Computed values

crystal, symmetry, case, functional, remark, result, experiment
Ca-for-W substitution in a freestanding 2H-phase WSe2 monolayer, -, -, r2SCAN+rVV10+SOC, such values missed their lab check, transition level ε(-2/-1) measured from the VBM 1.51 eV; transition level ε(-2/-1) measured down from the CBM -0.10 eV; ε(-1/-2) vs. vacuum -3.58 eV, -
cubic GaAs, -, "complex formed by copper on the gallium site and sulfur on the arsenic site, global-minimum configuration found for each charge state", DFT (r2SCAN), -, transition level ε(-1/0) measured from the VBM 0.17 eV; pressure derivative of the (0/-1) level position above the valence-band maximum -4 meV/GPa; pressure derivative of the (0/-1) level depth below the conduction-band minimum 114 meV/GPa, -
interstitial W in amorphous Ta3N5, -, averaged over the lowest-energy site in each cell, DD-PBE0 on r2SCAN geometries, "not checked against measurements; a learned potential made the glass; charge or spin leaves the guest in some cells; an electronic state is unsure; a charge between them is left out, as it didn't stay on the guest", transition level ε(+4/+6) measured from the VBM 1.49 eV, -
triclinic Ge4SeS3, P-1, "chlorine on the sulfur site, chemically ordered alloy, 2i site, 3 Ge neighbors, mean bond length 2.44 Å", r2SCAN+rVV10 with HSE06 band edges, this method missed its lab check, transition level ε(-1/+1) measured from the VBM 1.31 eV; transition level ε(-1/+1) measured down from the CBM 0.31 eV, -
alpha-GaN, -, "complex formed by phosphorus on the nitrogen site and fluorine at an interstitial site, spin magnetic moments of 0 and 1 μB in charge states +3 and +2, respectively, metastable in charge state +3", HISS, it has rearranged away from the named sites; one charge is never the lowest (negative U); this method missed its lab check, transition level ε(+2/+3) measured from the VBM 0.41 eV; transition level ε(+2/+3) measured down from the CBM 3.65 eV, -
Sb_Bi point defect in suspended monolayer BiOCl, -, -, rev-vdW-DF2, one charge is never the lowest in HSE06 (negative U); such values missed their lab check, transition level ε(+1/+2) measured from the VBM 0.56 eV; transition level ε(+1/+2) measured down from the CBM 2.20 eV; ε(+2/+1) vs. vacuum -7.10 eV; transition level ε(0/+1) measured from the VBM 0.20 eV; transition level ε(0/+1) measured down from the CBM 2.55 eV; ε(+1/0) vs. vacuum -7.46 eV, -
Fe on Mo's site beside O on S's site in free-standing monolayer 2H-MoS2, -, -, r2SCAN+rVV10+SOC, such values missed their lab check, transition level ε(-2/-1) measured from the VBM 2.18 eV; transition level ε(-2/-1) measured down from the CBM -0.45 eV; ε(-1/-2) vs. vacuum -3.95 eV, -
α-Al2O3, R-3c, "C on O's site next to a vacancy of O, net spin 0 μB at charge 0 and 1 μB at charge -1", hybrid DFT (HSE06), -, transition level ε(-1/0) measured from the VBM 4.98 eV; transition level ε(-1/0) measured down from the CBM 3.14 eV, -
monoclinic ZrO2, P2_1/c, "technetium on the zirconium site, spin magnetic moments of 3 and 2 μB in charge states 0 and -1, respectively", DFT (r2SCAN), this method missed its lab check, transition level ε(-1/0) measured from the VBM 3.34 eV; transition level ε(-1/0) measured down from the CBM 0.81 eV, -
tetragonal HfO2, -, silver on the hafnium site, G₀W₀@r2SCAN + r2SCAN relaxation energies, less sure for a partly filled d or f shell; the host's gap may be too narrow; not converged with the cell's size; not checked against measurements, transition level ε(-1/+1) measured from the VBM 1.49 eV; transition level ε(-2/-1) measured from the VBM 1.74 eV; transition level ε(-3/-2) measured from the VBM 2.25 eV; transition level ε(-4/-3) measured from the VBM 6.30 eV, -
ZrHfO4, Pc, "complex formed by strontium on the hafnium site and hydrogen at an interstitial site, ordered alloy, ground-state structure in each charge state", DD-r2SCAN, not checked against measurements, transition level ε(-3/-1) measured from the VBM 4.42 eV; pressure derivative of the (-1/-3) level position above the valence-band maximum 8 meV/GPa; pressure derivative of the (-1/-3) level depth below the conduction-band minimum 6 meV/GPa, -
CaF2, Fm-3m, Se on F's site, r2SCAN with HSE06 band edges, an unsure finite-size correction; a charge may not be stable; the host's gap may be too narrow; this method missed its lab check, transition level ε(+2/+3) measured from the VBM 2.84 eV; transition level ε(+2/+3) measured down from the CBM 6.60 eV, -
luzonite-type AlGa3As4, -, "cobalt at an interstitial site, ordered alloy", G₀W₀@r2SCAN + r2SCAN relaxation energies, a lower state may be missing; less sure for a partly filled d or f shell; a charge may not be stable; not converged with the cell's size; not checked against measurements, transition level ε(-1/0) measured from the VBM 1.75 eV, -
diamond cubic Si, Fd-3m, "C on Si's site next to interstitial Fe, net spin 3 μB at charge +1 and 2 μB at charge 0, in a metastable form at charge +1", HISS, the pair isn't bound at some charges; this method missed its lab check, transition level ε(0/+1) measured from the VBM 1.12 eV; transition level ε(0/+1) measured down from the CBM 0.30 eV, -
orthorhombic Si2CN4, Aea2, calcium on the silicon site, hybrid DFT (HSE06), a charge may not be stable; the host's gap may be too narrow, transition level ε(0/+1) measured from the VBM 1.04 eV; transition level ε(0/+1) measured down from the CBM 4.74 eV; transition level ε(-1/0) measured from the VBM 1.24 eV; transition level ε(-1/0) measured down from the CBM 4.54 eV, -
4H-SiC, -, "complex formed by gallium on the silicon site and a silicon antisite on the carbon site, global-minimum configuration found for each charge state", hybrid DFT (HSE06), the pair may not be bound; not checked against measurements, transition level ε(-1/0) measured from the VBM 1.49 eV; pressure derivative of the (0/-1) level position above the valence-band maximum 8 meV/GPa; pressure derivative of the (0/-1) level depth below the conduction-band minimum -6 meV/GPa, -
monoclinic Al3YN4, Cm, "platinum on the aluminum site, atomically ordered alloy, substitution at the 2a Wyckoff site, 4 neighbouring N atoms, average site–N distance 1.95 Å", r2SCAN with HSE06 band edges, "spin-orbit coupling matters here, and is left out; less sure for a partly filled d or f shell; the host's gap may be too narrow", transition level ε(+1/+2) measured from the VBM 0.93 eV; transition level ε(+1/+2) measured down from the CBM 2.79 eV; transition level ε(0/+1) measured from the VBM 1.25 eV; transition level ε(0/+1) measured down from the CBM 2.46 eV; transition level ε(-1/0) measured from the VBM 1.96 eV; transition level ε(-1/0) measured down from the CBM 1.75 eV, -
interstitial Rh in amorphous Si2N2O, -, averaged over the lowest-energy site in each cell, DD-PBE0 on r2SCAN geometries, not checked against measurements; a learned potential made the glass; the guest binds to a flaw of the glass in some cells, transition level ε(+1/+2) measured from the VBM 1.36 eV; transition level ε(0/+1) measured from the VBM 2.11 eV; transition level ε(-1/0) measured from the VBM 3.10 eV, -
yttrium aluminum garnet (Al5Y3O12), -, gold on the yttrium site, hybrid DFT (HSE06), "spin-orbit coupling matters here, and is left out; less sure for a partly filled d or f shell; the carriers may be the host's own; a charge may not be stable; the host's gap may be too narrow", transition level ε(+1/+2) measured from the VBM 0.37 eV; transition level ε(+1/+2) measured down from the CBM 5.92 eV, -
orthorhombic ZnMgO2, Pmc2_1, "rhodium on the magnesium site, ordered alloy", r2SCAN with HSE06 band edges, less sure for a partly filled d or f shell; the host's gap may be too narrow, transition level ε(+1/+2) measured from the VBM 1.09 eV; transition level ε(+1/+2) measured down from the CBM 2.77 eV; transition level ε(0/+1) measured from the VBM 1.97 eV; transition level ε(0/+1) measured down from the CBM 1.90 eV, -
w-AlN, -, "chlorine on the nitrogen site, spin magnetic moments of 0 and 1 μB in charge states +2 and +1, respectively", DFT (r2SCAN), this method missed its lab check, transition level ε(+1/+2) measured from the VBM 4.05 eV; transition level ε(+1/+2) measured down from the CBM 0.86 eV, -
2H-MoSe2, P6_3/mmc, manganese on the molybdenum site, DD-RSH-CAM, less sure for a partly filled d or f shell; this method missed its lab check, transition level ε(-3/-1) measured from the VBM 1.05 eV; transition level ε(-3/-1) measured down from the CBM 0.33 eV, -
cubic Zn4SeS3, P-43m, "copper on the zinc site, ordered alloy", hybrid DFT (HSE06), less sure for a partly filled d or f shell; the host's gap may be too narrow; this method missed its lab check, transition level ε(-1/0) measured from the VBM 0.96 eV; transition level ε(-1/0) measured down from the CBM 2.07 eV, -
interstitial Y in a-C:H (36 at.% H), -, averaged over the lowest-energy site in each cell, DFT (r2SCAN), not checked against measurements; the glass is a bond-switching model; an electronic state is unsure; charge or spin leaves the guest in some cells; inside a band, transition level ε(+1/+2) measured from the VBM -0.71 eV, -
cubic Sc2O3, Ia-3, "palladium on the scandium site, substitutional site 8a, coordination number 6 with O ligands, mean bond length at the site 2.12 Å", hybrid DFT (HSE06), less sure for a partly filled d or f shell; the host's gap may be too narrow, transition level ε(0/+1) measured from the VBM 2.38 eV; transition level ε(0/+1) measured down from the CBM 3.33 eV; transition level ε(-1/0) measured from the VBM 2.69 eV; transition level ε(-1/0) measured down from the CBM 3.02 eV; transition level ε(-2/-1) measured from the VBM 4.06 eV; transition level ε(-2/-1) measured down from the CBM 1.65 eV, -
cubic Al3InAs4, P-43m, "palladium on the indium site, ordered alloy", DD-RSH-CAM, less sure for a partly filled d or f shell; a charge may not be stable, transition level ε(-3/-2) measured from the VBM 2.24 eV; transition level ε(-3/-2) measured down from the CBM 0.02 eV, -
cubic BN, F-43m, "silicon on the boron site, spin magnetic moments of 0 and 1 μB in charge states +1 and 0, respectively", hybrid DFT (HSE06), one charge is never the lowest (negative U); depends on the cell's size, transition level ε(0/+1) measured from the VBM 5.76 eV; transition level ε(0/+1) measured down from the CBM 0.03 eV, "BN (cubic, F-43m): defect level below the conduction band = 0.24 eV (for Si, donor, activation energy); BN (zincblende, F-43m): defect level below the conduction band = 0.24 eV (for Si, donor)"
B-Nb2O5, -, silver at an interstitial site, r2SCAN with HSE06 band edges, a lower state may be missing; less sure for a partly filled d or f shell; an unsure finite-size correction; a charge may not be stable; the host's gap is unsure, transition level ε(+4/+5) measured from the VBM 0.81 eV; transition level ε(+4/+5) measured down from the CBM 3.25 eV; transition level ε(+3/+4) measured from the VBM 0.98 eV; transition level ε(+3/+4) measured down from the CBM 3.08 eV, -
Al2MgO4 spinel, Fd-3m, ruthenium at an interstitial site, r2SCAN with HSE06 band edges, a lower state may be missing; less sure for a partly filled d or f shell; an unsure finite-size correction; the host's gap may be too narrow, transition level ε(+2/+3) measured from the VBM 2.69 eV; transition level ε(+2/+3) measured down from the CBM 4.49 eV, -
wurtzite ZnO, P63mc, "Ag on Zn's site next to a vacancy of Zn, in its lowest form at each charge", DD-r2SCAN, not checked against measurements, transition level ε(-2/-1) measured from the VBM 1.53 eV; pressure derivative of the (-1/-2) level position above the valence-band maximum 26 meV/GPa; pressure derivative of the (-1/-2) level depth below the conduction-band minimum -10 meV/GPa, -
orthorhombic Ta3N5, Cmcm, "silver on the tantalum site, Wyckoff position 8f, coordinated by 6 N at 2.09 Å on average", DD-RSH-CAM, less sure for a partly filled d or f shell; a charge may not be stable, transition level ε(+2/+4) measured from the VBM 0.18 eV; transition level ε(+2/+4) measured down from the CBM 2.13 eV, -
cubic CdMg3Te4, P-43m, "niobium on the magnesium site, ordered alloy", hybrid DFT (HSE06), "spin-orbit coupling matters here, and is left out; less sure for a partly filled d or f shell; the host's gap may be too narrow", transition level ε(0/+1) measured from the VBM 1.87 eV; transition level ε(0/+1) measured down from the CBM 0.88 eV, -